DFT results

With HSE, we obtain for hexagonal DyCuSn in P6$_{3}$mc, no. 186 a thermoelectric power of the undoped crystal at 300 K of -10 uV/K, a thermoelectric power of the undoped crystal at 600 K of -19 uV/K and a thermoelectric power of the undoped crystal at 900 K of -25 uV/K.